Simulation summary

MgZn3Hg2TeSSe4 in No. 8, SL with (m, n) = (2, 2) | PET-OMAD-S (machine-learned potential) | volume: 25.3 Å³/atom
NiPtAuZn in No. 123, SL with (m, n) = (2, 2) | PBEsol | volume: 13.8 Å³/atom
MnFePtNi3 in No. 47, SL with (m, n) = (2, 2) | PBEsol | volume: 11.8 Å³/atom
CaCuBi in No. 216 | r2SCAN-L | volume: 24.6 Å³/atom
Zn4Ga2MgAl in No. 12, SL with (m, n) = (1, 1) | HSE06 | volume: 16.7 Å³/atom
MoWBC2 in Pmm2, 2 + 2 superlattice | r2SCAN | volume: 9.3 Å³/atom
Ta5Nb5Mn2 in Pmmm, 1 + 1 superlattice | SevenNet-l3i5 (machine-learned potential) | volume: 17.2 Å³/atom
Hf2ZrTiN2 in No. 6, SL with (m, n) = (1, 1) | SevenNet-l3i5 (machine-learned potential) | volume: 15.1 Å³/atom